At the transition-state theory on RPBE//r²SCAN+rVV10 level, the etch step Cl2(g) → Cl (held as an anion, near the surface but with no covalent bond to it) + Cl (on 1 Se) (Cl2 breaking its Cl-Cl bond) on monolayer MoSe2 (1.51 nm² supercell) (remark: not checked against measurements) shows a log10 of the rate in s⁻¹ at which a free site reacts over the barrier with the gas at 1 Torr, 25 °C of -19.5, a log10 of the rate in s⁻¹ at which a free site reacts over the barrier with the gas at 1 Torr, 250 °C of -10.0 and a log10 of the rate in s⁻¹ at which a free site reacts over the barrier with the gas at 1 Torr, 600 °C of -4.7.

According to transition-state theory on rev-vdW-DF2//r²SCAN+rVV10, the reaction SiHCl3(g) → SiHCl2* + Cl* (dissociative adsorption; the two halves go to the two atoms of one dimer) at whichever two nearby dimer atoms give the lowest path (bare Si and bare Si) on clean Si(001)-2×1 treated in a periodic cell of four dimers (1.18 nm² supercell) (remark: r2SCAN+rVV10 missed its lab check on barriers) has a decadic logarithm of the rate per available site in 1/s, from the gas phase over the barrier, at 1 Torr and 400 °C of 2.2, a decadic logarithm of the rate per available site in 1/s, from the gas phase over the barrier, at 1 Torr and 600 °C of 2.0, a decadic logarithm of the rate per available site in 1/s, from the gas phase over the barrier, at 1 Torr and 800 °C of 1.9, a decadic logarithm of the rate per available site in 1/s, from the gas phase over the barrier, at 1 Torr and 1000 °C of 1.9, a common logarithm of the rate constant in s⁻¹ for the adsorbed reactant to cross the barrier at 400 °C of 10.6 and a common logarithm of the rate constant in s⁻¹ for the adsorbed reactant to cross the barrier at 600 °C of 10.9.

According to transition-state theory on r²SCAN+rVV10, the reaction SiH2Cl2(g) → SiHCl2* + H* (dissociative adsorption) at the two atoms of one dimer (bare Si and bare Si) on clean Si(001)-2×1, with one Sb atom in the nearest like top site that isn't bonded to the site (2.36 nm² cell) (remark: this method missed its lab check on barriers) has a decadic logarithm of the rate per available site in 1/s, from the gas phase over the barrier, at 1 Torr and 400 °C of 2.4, a decadic logarithm of the rate per available site in 1/s, from the gas phase over the barrier, at 1 Torr and 600 °C of 2.2, a decadic logarithm of the rate per available site in 1/s, from the gas phase over the barrier, at 1 Torr and 800 °C of 2.1, a decadic logarithm of the rate per available site in 1/s, from the gas phase over the barrier, at 1 Torr and 1000 °C of 2.1, a common logarithm of the rate constant in s⁻¹ for the adsorbed reactant to cross the barrier at 400 °C of 10.7 and a common logarithm of the rate constant in s⁻¹ for the adsorbed reactant to cross the barrier at 600 °C of 11.0.

At the transition-state theory on HSE06-D3(BJ)//r²SCAN+rVV10 with a ωB97M-V cluster correction level, the etch step (*O)3Si(OSi(CH3)3) + HF(g) → (*O)3SiF + Si(CH3)3(OH)(g) (HF replacing OSi(CH3)3) on amorphous SiO2 with 2.1 OSiMe3 and 2.1 OH per nm² (at the Si that starts bonded to O at 1.59, O at 1.61, O at 1.65 and O at 1.65 Å, whose 1.59 Å bond breaks, 1.45 nm² cell) (remark: r2SCAN+rVV10 missed its lab check on barriers; one patch of a glass that a learned potential made; one site of one small amorphous model) shows a log base 10 of the number of barrier crossings per second per open site from the gas at 25 °C and 1 Torr of -9.9, a log base 10 of the number of barrier crossings per second per open site from the gas at 250 °C and 1 Torr of -4.5, a log base 10 of the number of barrier crossings per second per open site from the gas at 600 °C and 1 Torr of -1.6, a log10 of the rate constant in s⁻¹ for passage from the adsorbed state through the TS at 25 °C of -6.0, a log10 of the rate constant in s⁻¹ for passage from the adsorbed state through the TS at 250 °C of 2.1 and a log10 of the rate constant in s⁻¹ for passage from the adsorbed state through the TS at 600 °C of 6.4.

At the transition-state theory on RPBE//r²SCAN+rVV10 level, the etch step HCl(g) → Cl (on 3 Ag) + H (on 3 Ag) (HCl breaking its H-Cl bond) on pristine Ag(111) surface (1.15 nm² supercell) (remark: not checked against measurements) shows a log10 of the rate in s⁻¹ at which a free site reacts over the barrier with the gas at 1 Torr, 25 °C of -9.1, a log10 of the rate in s⁻¹ at which a free site reacts over the barrier with the gas at 1 Torr, 250 °C of -3.5 and a log10 of the rate in s⁻¹ at which a free site reacts over the barrier with the gas at 1 Torr, 600 °C of -0.4.

According to transition-state theory on rev-vdW-DF2//r²SCAN+rVV10, the etch step CHF3(g) → CHF2 (on 1 O and 1 Ti) + F (on 1 Ti) (CHF3 breaking its C-F bond) on adsorbate-free anatase TiO$_2$(101) (1.16 nm² supercell) (remark: not checked against measurements) has a log10 of the rate in s⁻¹ at which a free site reacts over the barrier with the gas at 1 Torr, 25 °C of -19.0, a log10 of the rate in s⁻¹ at which a free site reacts over the barrier with the gas at 1 Torr, 250 °C of -10.2, a log10 of the rate in s⁻¹ at which a free site reacts over the barrier with the gas at 1 Torr, 600 °C of -5.2, a lg(k/s⁻¹) at 25 °C, reactant already adsorbed of -13.7, a lg(k/s⁻¹) at 250 °C, reactant already adsorbed of -2.7 and a lg(k/s⁻¹) at 600 °C, reactant already adsorbed of 3.3.

At the transition-state theory on ωB97M-V//r²SCAN+rVV10 level, the reaction Ge2H6(g) + Cl* → GeH3* + GeH3Cl(g) (exchange with a surface group; the two bonds swap partners) at a surface Ge atom next to Ge on Cl-terminated Si(001)-(2×1) (2.36 nm² supercell) (remark: not checked against measurements) shows a decadic logarithm of the rate per available site in 1/s, from the gas phase over the barrier, at 1 Torr and 400 °C of -13.2, a decadic logarithm of the rate per available site in 1/s, from the gas phase over the barrier, at 1 Torr and 600 °C of -9.8, a decadic logarithm of the rate per available site in 1/s, from the gas phase over the barrier, at 1 Torr and 800 °C of -7.6, a decadic logarithm of the rate per available site in 1/s, from the gas phase over the barrier, at 1 Torr and 1000 °C of -6.1, a common logarithm of the rate constant in s⁻¹ for the adsorbed reactant to cross the barrier at 400 °C of -4.6 and a common logarithm of the rate constant in s⁻¹ for the adsorbed reactant to cross the barrier at 600 °C of -1.0.

At the transition-state theory on rev-vdW-DF2//r²SCAN+rVV10 level, the etch step (*Ge)2GeCl2 + Cl2(g) → (*Ge)GeCl3 + *GeCl (Cl2 breaking the Ge-Ge back bond; once the site has reacted with 1 Cl2) on Ge(100)-(2×1), with one Cl on each dimer atom (1.28 nm² cell) (remark: r2SCAN+rVV10 missed its lab check on barriers; a lower path may exist; includes the strain of a crowded layer) shows a log10 of the rate in s⁻¹ at which a free site reacts over the barrier with the gas at 1 Torr, 25 °C of -0.8, a log10 of the rate in s⁻¹ at which a free site reacts over the barrier with the gas at 1 Torr, 250 °C of 0.5, a log10 of the rate in s⁻¹ at which a free site reacts over the barrier with the gas at 1 Torr, 600 °C of 1.3, a lg(k/s⁻¹) at 25 °C, reactant already adsorbed of 6.1 and a lg(k/s⁻¹) at 250 °C, reactant already adsorbed of 8.4.

At the transition-state theory on RPBE//r²SCAN+rVV10 level, the ligand transfer O* + CCl4 → O-CCl3* + Cl*, which hands Cl to a top Ga atom (originally bonded to 3 O) on clean β-Ga$_2$O$_3$(010) (1.37 nm² supercell) (remark: not checked against measurements; its electronic state is in doubt; the path was followed in a higher electronic state; the surface is metastable, as it has a lower form) shows a log10 of the rate in s⁻¹ at which a free site reacts over the barrier with the gas at 1 Torr, 150 °C of -6.5, a log10 of the rate in s⁻¹ at which a free site reacts over the barrier with the gas at 1 Torr, 250 °C of -4.9 and a log10 of the rate in s⁻¹ at which a free site reacts over the barrier with the gas at 1 Torr, 350 °C of -3.8.

According to transition-state theory on RPBE//r²SCAN+rVV10, the reaction H(g) + Cl* → HCl(g) (abstraction by a radical) at a surface Si atom on Cl/Si(001)-(2×1) with one subsurface P atom under the active site (2.36 nm² supercell) (remark: r2SCAN+rVV10 missed its lab check on barriers) has a decadic logarithm of the rate per available site in 1/s, from the gas phase over the barrier, at 1 Torr and 400 °C of 4.2, a decadic logarithm of the rate per available site in 1/s, from the gas phase over the barrier, at 1 Torr and 600 °C of 4.7, a decadic logarithm of the rate per available site in 1/s, from the gas phase over the barrier, at 1 Torr and 800 °C of 5.0 and a decadic logarithm of the rate per available site in 1/s, from the gas phase over the barrier, at 1 Torr and 1000 °C of 5.2.

According to transition-state theory on rev-vdW-DF2//r²SCAN+rVV10, the reaction SiHCl3(g) → SiHCl2* + Cl* (dissociative adsorption) at the two atoms of one dimer (bare Ge and bare Ge) on otherwise H-terminated Si$_{0.75}$Ge$_{0.25}$(001)-(2×1), coherently strained to Si (−1.0% strain) (2.36 nm² supercell) (remark: r2SCAN+rVV10 missed its lab check on barriers; one random arrangement of the alloy) has a decadic logarithm of the rate per available site in 1/s, from the gas phase over the barrier, at 1 Torr and 400 °C of -0.2, a decadic logarithm of the rate per available site in 1/s, from the gas phase over the barrier, at 1 Torr and 600 °C of 0.2, a decadic logarithm of the rate per available site in 1/s, from the gas phase over the barrier, at 1 Torr and 800 °C of 0.4, a decadic logarithm of the rate per available site in 1/s, from the gas phase over the barrier, at 1 Torr and 1000 °C of 0.6, a common logarithm of the rate constant in s⁻¹ for the adsorbed reactant to cross the barrier at 400 °C of 8.3 and a common logarithm of the rate constant in s⁻¹ for the adsorbed reactant to cross the barrier at 600 °C of 9.1.

According to transition-state theory on rev-vdW-DF2//r²SCAN+rVV10, the reaction N-AlMeCl* + NH2 → N-AlCl(CH2)* + NH3 (hydrogen abstraction by a radical; following N-H* + AlMe2Cl → N-AlMeCl* + CH4; the grafted Al is bonded to one N and one NH2 of the surface) on NH$_2$/H-terminated AlN(10$\bar{1}$0) (one NH$_2$ per surface Al, one H per surface N) (cell area 0.93 nm²) (remark: not checked against measurements) has a decadic logarithm of the rate of passage over the barrier (s⁻¹ per empty site) starting from gas at 1 Torr and 300 °C of 4.7 and a decadic logarithm of the rate of passage over the barrier (s⁻¹ per empty site) starting from gas at 1 Torr and 400 °C of 4.5.

According to transition-state theory on r²SCAN+rVV10, the etch step *Al + *OH + HF(g) → *Al-F + H2O(g) (HF turning OH into H2O) on hydroxylated (0001) face of α-phase Al$_2$O$_3$ carrying 15.3 × 10¹⁴ bridging OH/cm² (1.37 nm² supercell) (remark: not checked against measurements; a lower path may exist) has a log10 of the rate in s⁻¹ at which a free site reacts over the barrier with the gas at 1 Torr, 250 °C of -7.8, a log10 of the rate in s⁻¹ at which a free site reacts over the barrier with the gas at 1 Torr, 600 °C of -3.5, a lg(k/s⁻¹) at 25 °C, reactant already adsorbed of -21.1, a lg(k/s⁻¹) at 250 °C, reactant already adsorbed of -6.3 and a lg(k/s⁻¹) at 600 °C, reactant already adsorbed of 1.6.

According to transition-state theory on rev-vdW-DF2//r²SCAN+rVV10, the etch step NF3(g) → F (on 2 Hf) + NF2 (on 1 Hf) (NF3 breaking its N-F bond) on clean monoclinic HfO$_2$(001) surface (1.06 nm² supercell) (remark: not checked against measurements; the surface is metastable, as it has a lower form) has a log10 of the rate in s⁻¹ at which a free site reacts over the barrier with the gas at 1 Torr, 250 °C of 4.3 and a log10 of the rate in s⁻¹ at which a free site reacts over the barrier with the gas at 1 Torr, 600 °C of 3.6.

At the transition-state theory on r²SCAN+rVV10 level, the reaction O-H* + MoO2Cl2 → O-MoO2Cl* + HCl (first ligand exchange) on TiN(111), with a full layer of O in the places of the next N, and H on one O in three (0.93 nm² supercell) (remark: this method missed its lab check on barriers; the path was followed in a higher electronic state) shows a decadic logarithm of the rate per available site in 1/s, from the gas phase over the barrier, at 1 Torr and 300 °C of 3.8, a decadic logarithm of the rate per available site in 1/s, from the gas phase over the barrier, at 1 Torr and 400 °C of 3.3, a common logarithm of the rate constant in s⁻¹ for the adsorbed reactant to cross the barrier at 100 °C of 1.6, a common logarithm of the rate constant in s⁻¹ for the adsorbed reactant to cross the barrier at 200 °C of 3.9, a common logarithm of the rate constant in s⁻¹ for the adsorbed reactant to cross the barrier at 300 °C of 5.4 and a common logarithm of the rate constant in s⁻¹ for the adsorbed reactant to cross the barrier at 400 °C of 6.5.

According to transition-state theory on r²SCAN+rVV10, the reaction H2O(g) → OH* + H* (dissociative adsorption; OH goes to the In atom and H to the P atom) at the two atoms of one dimer (bare In and bare P) on clean InP(001)-2×4 with mixed dimers (2.77 nm² cell) (remark: this method missed its lab check on barriers) has a decadic logarithm of the rate per available site in 1/s, from the gas phase over the barrier, at 1 Torr and 400 °C of 1.3, a decadic logarithm of the rate per available site in 1/s, from the gas phase over the barrier, at 1 Torr and 550 °C of 1.6, a decadic logarithm of the rate per available site in 1/s, from the gas phase over the barrier, at 1 Torr and 700 °C of 1.8, a common logarithm of the rate constant in s⁻¹ for the adsorbed reactant to cross the barrier at 400 °C of 6.8, a common logarithm of the rate constant in s⁻¹ for the adsorbed reactant to cross the barrier at 550 °C of 7.8 and a common logarithm of the rate constant in s⁻¹ for the adsorbed reactant to cross the barrier at 700 °C of 8.5.

At the transition-state theory on HSE06-D3(BJ)//r²SCAN+rVV10 level, the reaction SiCl3CH3(g) → SiCl2CH3* + Cl* (dissociative adsorption; SiCl2CH3 goes to the C atom and Cl to the Si atom) at an atom of a step's edge and a top atom bonded to it (bare Si and bare C) on H-covered 4H-SiC(000$\bar{1}$) with bilayer steps, apart from the reacting sites (2.62 nm² supercell) (remark: r2SCAN+rVV10 missed its lab check on barriers) shows a decadic logarithm of the rate per available site in 1/s, from the gas phase over the barrier, at 1 Torr and 1100 °C of 2.6, a decadic logarithm of the rate per available site in 1/s, from the gas phase over the barrier, at 1 Torr and 1350 °C of 2.4, a decadic logarithm of the rate per available site in 1/s, from the gas phase over the barrier, at 1 Torr and 1600 °C of 2.3, a common logarithm of the rate constant in s⁻¹ for the adsorbed reactant to cross the barrier at 1100 °C of 11.2, a common logarithm of the rate constant in s⁻¹ for the adsorbed reactant to cross the barrier at 1350 °C of 11.3 and a common logarithm of the rate constant in s⁻¹ for the adsorbed reactant to cross the barrier at 1600 °C of 11.3.

At the transition-state theory on rev-vdW-DF2//r²SCAN+rVV10 level, the etch step (*N)2Si(OH)2 + H2O(g) → (*N)Si(OH)3 + *NH (H2O breaking the Si-N back bond; once the site has reacted with 1 H2O; the site also has a dative bond to *NH2) on β-Si$_3$N$_4$(0001) surface with 6.0 NH$_2$ and 6.0 NH groups per nm² (1.50 nm² supercell) (remark: r2SCAN+rVV10 missed its lab check on barriers; a higher saddle may lie on the way; a lower path may exist) shows a log10 of the rate in s⁻¹ at which a free site reacts over the barrier with the gas at 1 Torr, 25 °C of -9.3, a log10 of the rate in s⁻¹ at which a free site reacts over the barrier with the gas at 1 Torr, 250 °C of -4.6, a log10 of the rate in s⁻¹ at which a free site reacts over the barrier with the gas at 1 Torr, 600 °C of -2.0, a lg(k/s⁻¹) at 25 °C, reactant already adsorbed of -7.3, a lg(k/s⁻¹) at 250 °C, reactant already adsorbed of 0.9 and a lg(k/s⁻¹) at 600 °C, reactant already adsorbed of 5.2.

According to transition-state theory on RPBE//r²SCAN+rVV10, the ligand transfer F* + SiCl2(CH3)2 → Cl* + SiFCl(CH3)2, which hands Cl to a top Zr atom (originally bonded to 5 F and 3 O) on m-ZrO$_2$($\bar{1}$11) fluorinated to 18.0 F per nm² (1.33 nm² supercell) (remark: r2SCAN+rVV10 missed its lab check on barriers; the products lie above the transition state; the starting site has a lower form; the surface is metastable, as it has a lower form) has a log10 of the rate in s⁻¹ at which a free site reacts over the barrier with the gas at 1 Torr, 150 °C of -21.2, a log10 of the rate in s⁻¹ at which a free site reacts over the barrier with the gas at 1 Torr, 250 °C of -17.1 and a log10 of the rate in s⁻¹ at which a free site reacts over the barrier with the gas at 1 Torr, 350 °C of -14.3.

At the transition-state theory on RPBE//r²SCAN+rVV10 level, the etch step CH3Cl(g) → CH3 (on 1 Ir) + Cl (on 1 Ir) (CH3Cl breaking its C-Cl bond) on bare IrO2(110) (1.20 nm² cell) (remark: not checked against measurements; its electronic state is in doubt) shows a log10 of the rate in s⁻¹ at which a free site reacts over the barrier with the gas at 1 Torr, 600 °C of -2.0, a lg(k/s⁻¹) at 25 °C, reactant already adsorbed of -5.9, a lg(k/s⁻¹) at 250 °C, reactant already adsorbed of 1.8 and a lg(k/s⁻¹) at 600 °C, reactant already adsorbed of 5.9.